Calculated properties

1. adsorbate-free Co (0001) facet, surface Co atom (bonded to 9 Co, and to Cl and W of the adsorbate; level with the adsorbate-free surface's top heavy atom; one of 3 alike) beside the adsorbed product of the step WCl5 → WCl4* + Cl*, adsorption density 1.19 nm⁻²: r2SCAN ΔSCF on r2SCAN+rVV10 geometries (remark: its lab check passed, but had no case like this; the program warned about the relaxation's electronic state; the product may have lower forms; about the mean of a spin-split line) core-level Co 2p3/2 binding-energy shift (relative to the substrate's own line) -0.11 eV, initial-state part of the Co 2p3/2 shift (relative to the substrate's own line) -0.14 eV, final-state (screening) part of the Co 2p3/2 shift (relative to the substrate's own line) 0.03 eV
2. adsorbate-free Rh (111) facet, Co atom (bonded to N and 3 C) of intact adsorbed Co(CO)3(NO), adsorption density 1.01 nm⁻²: r2SCAN ΔSCF on r2SCAN+rVV10 geometries (remark: not checked against measurements; at best metastable, as a reacted form is lower; less sure for a transition metal in a compound) core-level Co 2p3/2 binding-energy shift (relative to Co bonded to N and 3 C in gaseous Co(CO)3(NO), after adding the adsorbate-free surface's work function) -3.55 eV, initial-state part of the Co 2p3/2 shift (relative to Co bonded to N and 3 C in gaseous Co(CO)3(NO), after adding the adsorbate-free surface's work function) -0.83 eV, final-state (screening) part of the Co 2p3/2 shift (relative to Co bonded to N and 3 C in gaseous Co(CO)3(NO), after adding the adsorbate-free surface's work function) -2.72 eV